DFT results

Within MACE-MPA-0 (machine-learned potential), Ti4AsN2S (No. 187) is found to have a lowest optical phonon at the zone centre (negative if imaginary) of 123.2 cm⁻¹.
Within rVV10, SnCdSeTe (No. 186) is found to have a lowest optical phonon at the zone centre (negative if imaginary) of 12.05 cm⁻¹.
ScZr4Ga (No. 65) was studied in r2SCAN meta-GGA, where its lowest optical phonon at the zone centre (negative if imaginary) equals 74.60 cm⁻¹.
Rh2Cu3 (No. 139) was studied in PET-OMat-S (machine-learned potential), where its lowest optical phonon at the zone centre (negative if imaginary) equals 92.57 cm⁻¹.
CaRu2Al3 (No. 123) was studied in HSE06 hybrid DFT, where its lowest optical phonon at the zone centre (negative if imaginary) equals 99.54 cm⁻¹.
Within DFT (PBEsol), RbAgBr2 (No. 166) is found to have a lowest optical phonon at the zone centre (negative if imaginary) of 57.12 cm⁻¹, a mean electronic relative permittivity of 3.873, a long-wavelength refractive index (mean over directions) of 1.968 and a birefringence (extraordinary less ordinary index) of -0.119.
Pt3Rh (No. 221) (P = 6 GPa) was studied in HSE06 hybrid DFT, where its lowest optical phonon at the zone centre (negative if imaginary) equals 140.2 cm⁻¹.
LiSrAs (No. 129) was studied in SOGGA, where its lowest optical phonon at the zone centre (negative if imaginary) equals 91.94 cm⁻¹.
Within r2SCAN meta-GGA, YbHgSn (No. 186) (biaxially strained by -2% in the (0001) plane) is found to have a lowest optical phonon at the zone centre (negative if imaginary) of 56.44 cm⁻¹.
Within DFT (PBEsol), Pd2B (No. 194) is found to have a lowest optical phonon at the zone centre (negative if imaginary) of 45.53 cm⁻¹.
CsZnI3 (No. 36) (P = 3 GPa) was studied in r2SCAN meta-GGA, where its lowest optical phonon at the zone centre (negative if imaginary) equals 25.03 cm⁻¹, its mean electronic relative permittivity equals 4.056 and its long-wavelength refractive index (mean over directions) equals 2.014.
RuCu2 (No. 164) was studied in HSE06 hybrid DFT, where its lowest optical phonon at the zone centre (negative if imaginary) equals 100.3 cm⁻¹.